La on Si's site near the interface of SiO2 on Si(001) (model 3) (2.0 Å into the amorphous SiO2 from interface 2, at a site bonded to 4 O, Fermi level at the VBM of Si, against double hcp La and Si) was studied in r²SCAN (remark: one site in one model; not checked against measurements), where its formation energy for a defect charge of -1 equals 0.31 eV.
Within rev-vdW-DF2, H adatom on Si-precovered (11.8 per nm²), Si-terminated TaSi2(10-12) (slab area 1.53 × 10⁻¹⁴ cm² per cell) (remark: this method missed its lab check on clean surfaces) is found to have a formation energy with H2(g) as the reference state of -0.59 eV and a ΔE_ads relative to the clean surface (positive = weaker adsorption) of -0.23 eV.
Within HISS, Ga vacancy near the pseudomorphic Al0.25Ga0.75N/GaN(0001) interface (GaN side of interface 1, 6.2 Å in, Ga-face GaN(0001) in contact with Al0.25Ga0.75N, bonded to 4 N, EF at VBM of GaN, against α-Ga) (remark: one site in one model; a broken-symmetry spin state; a hybrid's energy for a metal is a doubtful reference; not checked against measurements) is found to have a formation energy for a defect charge of +1 of 6.70 eV.
Within HISS, F on O's site in amorphous Ga-Zn oxide (Ga:Zn = 1:2) (at an O site originally bonded to Ga at 1.83 Å, Ga at 1.85 Å, Zn at 1.99 Å, Fermi level at the conduction band minimum, against ½F2 and ½O2) (remark: a learned potential made the glass; not checked against measurements; one site in one model; includes a lasting rearrangement of the glass) is found to have an energy of formation for charge state +1 of 0.29 eV.
interstitial Cl in amorphous InGaZnO4 (cooled at 270 K/ps) (at a site where it rests at charge -1 as a chloride ion, with Cl bonded to In at 2.53 Å, In at 2.71 Å, Fermi level at the conduction band minimum, against ½Cl2) was studied in r²SCAN (remark: a learned potential made the glass; not checked against measurements; one site in one model), where its energy of formation for charge state -1 equals -1.89 eV.
the CH3C adsorbate on Ir(100) was studied in rev-vdW-DF2 (remark: this method missed its lab check), where its E_f (vs. CH4(g), H2(g)) equals 0.60 eV.
Within rev-vdW-DF2, HCOO adsorbed on Ru(10-15) precovered with 1.2 dmbd per nm² (1.69 nm² cell, dmbd: 2,3-dimethylbutadiene) (remark: this method missed its lab check on clean surfaces) is found to have a formation energy referenced to gas-phase H2O, CH4 and H2 of 0.02 eV.
Within optB88-vdW//rev-vdW-DF2, a single H atom bound to the Si-terminated tetragonal WSi2(112) slab already carrying 14.5 O adatoms per nm² (slab area 1.24 × 10⁻¹⁴ cm² per cell) (remark: the same calculation in rev-vdW-DF2 missed its lab check on clean surfaces; the surface itself rearranges; the layer rearranges into a lower form than its reference; may include a further rebuilding of the surface) is found to have a formation energy with H2(g) as the reference state of -0.36 eV and a ΔE_ads relative to the clean surface (positive = weaker adsorption) of 0.22 eV.
interstitial H near the interface of SiO2 on relaxed Si0.25Ge0.75(001) (0.6 Å into the Si0.25Ge0.75 from interface 2, bonded to 2 Si at charge +1, bonded to 1 Si at charge -1, Fermi level at the VBM of Si0.25Ge0.75, against H2 molecules) was studied in r²SCAN (remark: one site in one model; its rebonding leaves an atom further out short of a bond; not checked against measurements), where its formation energy for a defect charge of 0 equals 1.38 eV and its formation energy for a defect charge of -1 equals 1.16 eV.
Rh(C2H4)2Cp adsorbed on Rh(211) precovered with 7.3 CO per nm² (1.78 nm² cell) was studied in optB88-vdW//rev-vdW-DF2 (remark: the same calculation in rev-vdW-DF2 missed its lab check on clean surfaces), where its formation energy (against Rh(C2H4)2Cp(g)) equals -1.48 eV and its ΔE_ads relative to the clean surface (positive = weaker adsorption) equals 1.43 eV.
As substituting for Ga near the interface of HfO2 on GaAs(110) (1.1 Å into the GaAs from interface 2, the lower (110) face of GaAs against HfO2, at a site bonded to 3 As + 1 O, Fermi level at the VBM of GaAs, against grey As and α-Ga) was studied in HISS (remark: one site in one model; includes a wider rearrangement of the stack; not converged with the cell's size; a hybrid's energy for a metal is a doubtful reference; not checked against measurements), where its formation energy for a defect charge of -1 equals 3.77 eV.
Within optB88-vdW//rev-vdW-DF2, AlH(N(CH3)3) adsorbed on Al/Cu-terminated θ-CuAl2(101) (remark: the same calculation in rev-vdW-DF2 missed its lab check) is found to have a formation energy (reference phases: Al(s), CH4(g), NH3(g), H2(g)) of 1.34 eV.
Within RPBE//rev-vdW-DF2, CCHCC(ads) on HfSi(210) (Si-term., b < c < a) (remark: the same calculation in rev-vdW-DF2 missed its lab check) is found to have an E_f (vs. CH4(g), H2(g)) of 7.25 eV.
Within optB88-vdW//rev-vdW-DF2, CH3N(CH3)CH2CHNCH2 adsorbed on the Al-terminated NiAl(100) surface (remark: the same calculation in rev-vdW-DF2 missed its lab check) is found to have a formation energy referenced to gas-phase CH4, NH3 and H2 of 2.88 eV.
CH3CH2O(ad) on a Mo(110) slab preloaded with 2.3 acac ligands per nm² (1.75 nm² cell, acac: acetylacetonate) was studied in RPBE//rev-vdW-DF2 (remark: the same calculation in rev-vdW-DF2 missed its lab check on clean surfaces; the layer has a lower arrangement that the search missed), where its formation energy referenced to gas-phase CH4, H2O and H2 equals 1.46 eV.
Mo(PF3) adsorbed on the Si-terminated Mo5Si3(110) surface was studied in r²SCAN+rVV10//rev-vdW-DF2 (remark: the same calculation in rev-vdW-DF2 missed its lab check; a ligand is bound by another atom than usual), where its formation energy (reference phases: Mo(s), HF(g), PH3(g), H2(g)) equals -1.66 eV.
interstitial oxygen near the interfaces of SiO2 on the polar basal faces of 4H-SiC (4.6 Å into the 4H-SiC from interface 1, the Si face, (0001), of 4H-SiC against SiO2, bonded to 1 C + 1 Si at charge 0, bonded to 3 Si at charge -2, Fermi level at the VBM of 4H-SiC, against O2 molecules) was studied in HSE06 (remark: one site in one model; not checked against measurements), where its formation energy for a defect charge of 0 equals 0.44 eV and its formation energy for a defect charge of -2 equals 6.27 eV.
Within HISS, Al substituting for Ga near the interface of Al2O3 on GaN(0001) (6.1 Å into the GaN from interface 1, the Ga face, (0001), of GaN against Al2O3, at a site bonded to 4 N, Fermi level at the VBM of GaN, against fcc Al and α-Ga) (remark: one site in one model; a hybrid's energy for a metal is a doubtful reference; not checked against measurements) is found to have a formation energy for a defect charge of 0 of -1.95 eV.
Within optB88-vdW//rev-vdW-DF2, adsorbed SiH2CH3 on tetragonal MoSi2(112) (Si termination, 5.6 I/nm² preadsorbed) (slab area 1.24 × 10⁻¹⁴ cm² per cell) (remark: the same calculation in rev-vdW-DF2 missed its lab check on clean surfaces; the layer rearranges into a higher form than its reference, and a lower one may exist; the search may have missed a lower arrangement of the layer) is found to have a formation energy referenced to gas-phase CH4, SiH4 and H2 of 0.35 eV and a ΔE_ads relative to the clean surface (positive = weaker adsorption) of 1.01 eV.
an O vacancy near the interface of Al2O3 on In0.5Ga0.5As(110) (2.5 Å into the amorphous Al2O3 from interface 2, the lower (110) face of In0.5Ga0.5As against Al2O3, at a site bonded to 3 Al, Fermi level at the VBM of In0.5Ga0.5As, against O2 molecules) was studied in r²SCAN (remark: one site in one model; includes a wider rearrangement of the stack; not converged with the cell's size; a lower structure may be missing; not checked against measurements), where its formation energy for a defect charge of +2 equals 5.73 eV.
Al(CH3)2ClI on Al-terminated ZrAl3(110) with the ZrAl₃-type (D0₂₃) structure was studied in r²SCAN+rVV10//rev-vdW-DF2 (remark: the same calculation in rev-vdW-DF2 missed its lab check), where its E_form (ref. Al(s), CH4(g), HCl(g), HI(g), H2(g)) equals -2.79 eV.
interstitial Cl in amorphous In-Zn oxide (In:Zn = 1:3) (at a site where it rests at charge -1 as a chloride ion, with Cl bonded to Zn at 2.43 Å, Zn at 2.71 Å, Zn at 2.72 Å, In at 2.79 Å, Fermi level at the conduction band minimum, against ½Cl2) was studied in HSE06 (relaxed in HSE06) (remark: a learned potential made the glass; not checked against measurements; one site in one model; includes a lasting rearrangement of the glass), where its energy of formation for charge state -1 equals -0.19 eV.
interstitial O in the near-interface region of the Al2SiO5/GaN(0001) system (1.3 Å into the GaN from interface 2, the N face, (000-1), of GaN against Al2SiO5, bonded to 4 Ga at charge +2, bonded to 3 Ga at charge -2, Fermi level at the VBM of GaN, against O2 molecules) was studied in r²SCAN (remark: one site in one model; includes a wider rearrangement of the stack; not checked against measurements), where its formation energy for a defect charge of -1 equals 2.69 eV and its formation energy for a defect charge of -2 equals 4.57 eV.
interstitial Zn near the a-HfO2/a-In3GaZn2O8 interface (2.7 Å into the amorphous In3GaZn2O8 from interface 2, bonded to 4 O at charge +2, Fermi level at the VBM of amorphous In3GaZn2O8, against hcp Zn) was studied in HISS (remark: one site in one model; includes a wider rearrangement of the stack; the defect moves or rebonds away from this site; a hybrid's energy for a metal is a doubtful reference; not checked against measurements), where its formation energy for a defect charge of +2 equals -6.23 eV.
interstitial O in amorphous In-Ga-Zn oxide (In:Ga:Zn = 2:1:2) (at a site where it rests at charge 0 as a peroxide ion, with O bonded to Zn at 2.10 Å, In at 2.20 Å, In at 2.23 Å, and O bonded to In at 2.30 Å, In at 2.41 Å, In at 2.44 Å, Fermi level at the conduction band minimum, against ½O2) was studied in HSE06 (remark: a learned potential made the glass; not checked against measurements, and a related check on crystals missed; a single hole may be bound too weakly; one site in one model), where its energy of formation for charge state -1 equals 0.66 eV.
Within r²SCAN, Al on Ga's site near the interface of amorphous Al2O3 on amorphous InGaZnO4 (0.3 Å into the amorphous InGaZnO4 from interface 2, at a site bonded to 5 O, Fermi level at the VBM of amorphous InGaZnO4, against fcc Al and α-Ga) (remark: one site in one model; not converged with the cell's size; not checked against measurements) is found to have a formation energy for a defect charge of +2 of -3.70 eV.
Within rev-vdW-DF2, cyclo-CH2CH2CH2CHCHCH adsorbed on the Si/Ti-terminated Ti5Si3(0001) surface (remark: this method missed its lab check; the program warned about an electronic state) is found to have an E_f (vs. CH4(g), H2(g)) of 3.79 eV.
CH3N(CH2)CH2CH2N(CH3)CH3 adsorbed on Co/Si-terminated CoSi2(110) was studied in optB88-vdW//rev-vdW-DF2 (remark: the same calculation in rev-vdW-DF2 missed its lab check), where its formation energy referenced to gas-phase CH4, NH3 and H2 equals 4.35 eV.
the CH3C(CH3)CH3 adsorbate on the Al/Ru-terminated RuAl(110) facet was studied in rev-vdW-DF2 (remark: this method missed its lab check; some starts fell apart, so it may be short-lived), where its E_f (vs. CH4(g), H2(g)) equals 2.18 eV.
interstitial Ga near the a-Al2O3/a-InGaZn4O7 interface (6.7 Å into the amorphous InGaZn4O7 from interface 2, bonded to 5 O at charge +3, Fermi level at the VBM of amorphous InGaZn4O7, against α-Ga) was studied in HISS (remark: one site in one model; includes a wider rearrangement of the stack; the defect moves or rebonds away from this site; not converged with the cell's size; a hybrid's energy for a metal is a doubtful reference; not checked against measurements), where its formation energy for a defect charge of +3 equals -10.84 eV.
substitutional F at the O site in a-InGaZnO with In:Ga:Zn = 1:1:2 (O site with d(O–Ga) = 1.82 Å and d(O–Zn) = 1.96, 1.97 Å in the defect-free cell, εF at CBM, μ = ½E(F2) and ½E(O2)) was studied in HISS (remark: a learned potential made the glass; not checked against measurements; one site in one model; includes a lasting rearrangement of the glass), where its energy of formation for charge state -1 equals 1.08 eV.
Within r²SCAN, Sn_Ga near the interface of an a-SiO2 layer on a-InGaZnO4 (model #2) (3.5 Å into the amorphous InGaZnO4 from interface 1, at a site bonded to 4 O, Fermi level at the VBM of amorphous InGaZnO4, against grey Sn and α-Ga) (remark: one site in one model; not checked against measurements) is found to have a formation energy for a defect charge of +1 of 0.17 eV.